transition-state theory on rev-vdW-DF2//r2SCAN+rVV10 (no better than guessing on published processes) gives the initial uptake of MoOCl4 with no inhibitor on bare Mo(110) versus 4H-SiC(0001), with one H on each top Si atom (partial pressure of the precursor: 10 Pa) (remark: this method missed its lab check on sticking probabilities; first steps on ideal surfaces, not a film's selectivity; the limits are for a further step that takes 1 s or no time; this approach missed its lab check on selectivity; uptake on Mo(110) may be too high) a lower limit of log10 of the uptake rate on Mo(110) over that on H-terminated SiC (400 °C) of 14.0, a lower limit of log10 of the uptake rate on Mo(110) over that on H-terminated SiC (550 °C) of 12.3, a upper limit of log10 of the uptake rate on Mo(110) over that on H-terminated SiC (400 °C) of 16.0 and a upper limit of log10 of the uptake rate on Mo(110) over that on H-terminated SiC (550 °C) of 16.2.